Crystal, Symmetry, System, Theory, Remark, Result
pristine (111) facet of Al, -, "ordered monolayer of the carboxylic acid C7H5F9O2 (R-COOH → RCOO* + ½ H2, R = 1H,1H,2H,2H-perfluorohexyl), areal density 3.63 nm⁻², 1-molecule supercell", rev-vdW-DF2, -, number of gauche bonds in the tails 0 per cell; mean number of bonds to the surface 2 per molecule; mean bond length from the molecule's O to the surface's Al 1.92 Å
baddeleyite-type HfO₂, -, "carbon–lithium defect pair (C_O–Liᵢ), charge 0, spin 1/2, on the O site with 4 Hf at a mean 2.20 Å, about C1 symmetry, nucleus: O with 4 Hf at 2.16 to 2.28 Å, 2.64 Å from the atom with the most spin", PBEsol on HSE06 geometries, "the sign means little, as η is near 1", quadrupole coupling eQVzz/h of ¹⁷O 0.38 MHz
"Nb_Mg-doped MgZnO₂ (Pmc21) at 6.25% site fraction, 1.3×10²¹ Nb/cm³", -, "periodically doped ordered alloy, neutral impurities, r2SCAN cell parameters from before doping, excluding SOC", HSE06 on r²SCAN geometries, not checked against measurements, "band velocity relative to the undoped band's (corrected for the array's band folding, at the Fermi surface) 1.01; spectral weight kept by the unfolded band (at the Fermi surface) 96 %; share of the band on Nb (at the Fermi surface) 2.2 %; share of the band on the replaced atom before doping (at the Fermi surface) 0.6 %"
sapphire (Al₂O₃), -, "magnesium–zinc defect pair (Mg_Al–Zn_Al), charge +1, spin 3/2, about C1 symmetry, nucleus: O with 3 Al at 1.88 to 2.05 Å, 6.18 Å from the atom with the most spin", DFT-HSE06, -, isotropic ¹⁷O hyperfine coupling a -13.7 MHz; axial ¹⁷O hyperfine coupling b (A∥ = a + 2b) -35.4 MHz; quadrupole coupling eQVzz/h of ¹⁷O -11.5 MHz; field-gradient asymmetry η 0.24; net spin on the atom (in its Voronoi cell) 0.659 electrons; net s spin on the atom (in its PAW sphere) 0.010 electrons
dissociation of adsorbed SiH₃Cl into adsorbed SiH₃ and Cl on the Si-terminated C54-TiSi₂(111) surface precovered with 10.3 CH₃/nm², -, periodic surface cell of 1.36 square nanometres, optB88-vdW//rev-vdW-DF2, "the same calculation in rev-vdW-DF2 missed its lab check on clean surfaces' barriers; the surface itself rearranges; the layer rearranges into a lower form than its reference; the layer has a lower arrangement that the search missed; counts from the reactant's rearranged layer; the top may be too high, as its layer is in a higher form than the reactant's; may include a further rebuilding of the surface; the barrier may be too low, as DFT didn't follow the whole path", activation barrier from the adsorbed reactant 2.65 eV
TiB₂, "P6/mmm, hexagonal", "AlB₂ prototype, fully relaxed shear in the (101̄0)[1̄21̄0] slip system", DFT-r2SCAN, -, "shortest B-B distance (among the unstrained crystal's neighbours, at the highest stress) 1.62 Å; longest B-B distance (among the unstrained crystal's neighbours, at the highest stress) 2.03 Å; shortest Ti-B distance (among the unstrained crystal's neighbours, at the highest stress) 2.24 Å; longest Ti-B distance (among the unstrained crystal's neighbours, at the highest stress) 2.56 Å"
gas-phase reaction WH(O)₂Cl + H₂ → WH₂(O)₂ + HCl, -, -, ωB97M-V//ωB97X-D3(BJ), this method missed its lab check on transition metals' reaction enthalpies, reaction enthalpy at 298 K 136.7 kJ/mol; Gibbs energy of reaction at 100 °C and 1 bar 130.4 kJ/mol; Gibbs energy of reaction at 200 °C and 1 bar 129.0 kJ/mol; Gibbs energy of reaction at 300 °C and 1 bar 127.9 kJ/mol; Gibbs energy of reaction at 400 °C and 1 bar 126.9 kJ/mol
sixfold-coordinated site on GaF₃(011̄2), -, "reaction Ga(acac)2* + F* + Sn(acac)2(g) → Ga(acac)3* + SnF(acac)(g) at a top Ga atom (originally bonded to 6 F), in-plane supercell area: 2.01 nm2", rev-vdW-DF2//r²SCAN+rVV10, not checked against measurements; a state may be metastable, reaction energy of the ligand's uptake 0.77 eV
non-crystalline Ga-Zn oxide of metal composition Ga:Zn = 1:5, -, "O atom (bonded to 4 Zn; 3.14 Å from the defect) at an O vacancy (charge 0; the missing O was bonded to 1 Ga and 2 Zn; nearest metals Ga at 1.5 Å, Zn at 1.5 Å, Zn at 1.8 Å, Ga at 3.1 Å and Zn at 3.2 Å)", DFT-r2SCAN, such values missed their lab check; a learned potential made the glass, quadrupole coupling C_Q of ¹⁷O -0.54 MHz; field-gradient asymmetry η 0.45
"unsaturated bond on a Ge atom bonded to three other Ge atoms, close to the interface of SiO₂ on Ge(001)", -, "1.1 Å into the Ge from interface 2, total charge 0, reaction: Ge• + H2O → Ge-OH + H", RPBE, "one path at one site in one model; the released atom ends up bonded, not free; not checked against measurements", energy of the initial state relative to the neutral dangling bond alone and H2O in the gas -0.18 eV; energy of the final state relative to the neutral dangling bond alone and H2O in the gas 1.22 eV
bilayer of BiTeCl (Te-Bi-Cl from the bottom) in AbC AbC stacking, -, "registry given bottom first, anions in caps", r²SCAN+rVV10, not checked against measurements, valence band maximum relative to the vacuum above (at 0.28 of the way from Γ to K) -7.101 eV; share of the valence band maximum on layer 1 from the bottom 4 %; share of the valence band maximum on layer 2 from the bottom 96 %; conduction band minimum relative to the vacuum above (at Γ) -5.903 eV; share of the conduction band minimum on layer 1 from the bottom 94 %; share of the conduction band minimum on layer 2 from the bottom 6 %
the transition state of the gas-phase abstraction Mo(PhEt)2 + CH3 → Mo(cyclo[C(CH2CH2)CHCHCHCHCH])(PhEt) + CH4, -, doublet path; PhEt: ethylbenzene, ωB97X-D3(BJ), -, magnitude of the imaginary frequency 1793 cm-1; total Hirshfeld charge on the first reactant's atoms 0.03 e; net spin population on the first reactant's atoms 0.51
a single Al adatom on Au(111) under 1.5% of biaxial tension, -, -, transition-state theory on RPBE with r²SCAN+rVV10's prefactor, "not checked against measurements; the adatom is metastable, as it's lower once it enters or rearranges the surface; only a scale, as the barrier is under 3 kT", rate per path of hopping in the easiest direction (100 °C) 3.2e+11 s⁻¹; rate per path of hopping in the easiest direction (250 °C) 7.1e+11 s⁻¹; rate per path of hopping in the easiest direction (400 °C) 1.1e+12 s⁻¹
α-cristobalite SiO2(101) with 4.9 single silanols per nm², -, "band of the Zn-O stretch of O bonded to Hf and Zn (one mode per cell) at the reacting site after the step Zn-O-H* + Hf(NMe2)4 → Zn-O-Hf(NMe2)3* + HNMe2 (earlier: ZnMe2 binds at O-H and loses Me as CH4, then H2O replaces the grafted group's Me with OH, releasing CH4), 1.6 nm² cell", rev-vdW-DF2, the product may have lower forms, mean length of the stretching bonds 1.985 Å
β-Ga2O3, C2/m, "N on O's site next to a vacancy of Ga, on the Ga site with 4 O neighbours at a mean 1.84 Å and the O site with 3 Ga neighbours at a mean 1.91 Å, net spin 1 μB at charge +3 and 0 μB at charge +2, in a metastable form at charge +2", DFT-HSE06, one charge is never the lowest (negative U); the same atoms are lower as another defect; it has rearranged away from the named sites; such values missed their lab check, "relaxation energy (charge +3, from the geometry of charge +2) 1.87 eV; Huang Rhys factor (charge +3, from the geometry of charge +2) 42; effective phonon energy (charge +3, along the +3/+2 configuration coordinate) 41 meV; relaxation energy (charge +2, from the geometry of charge +3) 1.98 eV; Huang Rhys factor (charge +2, from the geometry of charge +3) 39; effective phonon energy (charge +2, along the +3/+2 configuration coordinate) 48 meV"
HfZrO₄, "P1̄, triclinic", "palladium at an interstitial site, alloy with ordered site occupancies", r²SCAN with HSE06 band edges, a lower state may be missing, highest stable charge 3 e
3C-SiC, "F4̄3m, cubic", "substitutional iridium impurity at the silicon site, 3C polytype, charge 0, spin 1/2, about Cs symmetry, nucleus: C with 4 Si at 1.88 to 1.89 Å, 4.77 Å from the atom with the most spin, mean of 2 alike, the 3rd highest in isotropic coupling's size of 4 such", DD-PBE0 on HSE06 geometries, probably depends on the cell's size, isotropic ¹³C hyperfine coupling a 12.4 MHz; axial ¹³C hyperfine coupling b (A∥ = a + 2b) 0.62 MHz; net spin on the atom (in its Voronoi cell) 0.008 electrons
polar orthorhombic (Pca21) Hf0.5Zr0.5O2 with N on 3.12% of the anion sites and F on 3.12% of the anion sites, -, "stress-free, one quasi-random Hf16Zr16O60N2F2 cell, uniform polarization reversal with the polar and spacer layers swapping roles", DFT (LDA), not checked against measurements, "switching barrier 74.8 meV per formula unit; energy of the reversed state relative to the start, with the dopants left in place 51.4 meV per formula unit; spontaneous polarization (half the charge switched along c) 52.6 μC/cm²"
CuAu-type InGaAs₂, -, "sulfur–hydrogen defect pair (S_As–Hᵢ), ordered alloy, lowest-energy configuration for each charge state", DFT-r2SCAN, the pair may not be bound; not checked against measurements, "relaxation volume (charge +2, Fermi level at the valence band top) 15.1 Å³; relaxation volume (charge +2, Fermi level at the conduction band bottom) 45.8 Å³; slope of the formation energy with tensile biaxial strain in the (001) plane (charge +2, Fermi level at the valence band top) -143 meV/%; slope of the formation energy with tensile strain under uniaxial stress along [100] of the tetragonal cell (charge +2, Fermi level at the valence band top, minimum over orientations) -95 meV/%; slope of the formation energy with tensile strain under uniaxial stress along [100] of the tetragonal cell (charge +2, Fermi level at the valence band top, maximum over orientations) -46 meV/%"
rutile SnO₂, -, "gallium–nitrogen defect pair (Ga_Sn–N_O), charge -1, spin 1/2, about C2v symmetry, nucleus: Ga with 5 O at 1.98 to 2.04 Å and 1 N at 2.03 Å, part of the defect, 2.03 Å from the atom with the most spin", DFT-HSE06, the isotropic part lacks core polarization, isotropic ⁶⁹Ga hyperfine coupling a -97.4 MHz; axial ⁶⁹Ga hyperfine coupling b (A∥ = a + 2b) -1.29 MHz
Si₂N₂O, "Cmc2₁, orthorhombic", "carbon–phosphorus defect pair (C_N–P_Si), charge -1, spin 1/2, about C1 symmetry, nucleus: O with 2 Si at 1.60 to 1.62 Å, 3.87 Å from the atom with the most spin", PBEsol on HSE06 geometries, this charge is never the stable one, isotropic ¹⁷O hyperfine coupling a -8.53 MHz; axial ¹⁷O hyperfine coupling b (A∥ = a + 2b) -0.61 MHz; quadrupole coupling eQVzz/h of ¹⁷O -4.92 MHz; net spin on the atom (in its Voronoi cell) 0.008 electrons
pristine Ir(111) slab, -, "band of the symmetric C-H stretch of CH3 bonded to Si (3 modes per cell) at the reacting site before the step Cl* + SiMe3* → SiMe3Cl (earlier: SiMe3Cl dissociates at its bond to Cl), slab model with a cell area of 1.0 nm²", DFT-PBEsol, not checked against measurements, "infrared intensity (per cell, field normal to the surface) 0.1 km/mol"
Mg₃CdTe₄, "P4̄3m, cubic", "substitutional arsenic impurity at the magnesium site, alloy with ordered site occupancies", DD-RSH-CAM, -, "distance from the As atom to its nearest neighbour, Te (charge 0) 2.78 Å; displacement of the As atom from the lattice site (charge 0) 0.64 Å; distance from the As atom to its nearest neighbour, Te (charge -1) 2.80 Å; displacement of the As atom from the lattice site (charge -1) 1.09 Å; distance from the As atom to its nearest neighbour, Te (charge -2) 2.64 Å; displacement of the As atom from the lattice site (charge -2) 2.08 Å"
Ti diffusion along the coincidence interface of Cu(111) with two sheets of graphene, -, "12 surface cells on 13 of graphene, rotated 16.1°, with graphene strained by -1.5% and -1.5%", RPBE+D4, the same calculation in r2SCAN missed its lab check; an idealized interface, migration barrier of the pair of substitutional Ti and a vacancy on Cu sites (along [-101]) 0.71 eV; migration barrier of the pair of substitutional Ti and a vacancy on Cu sites (along [1-21]) 0.71 eV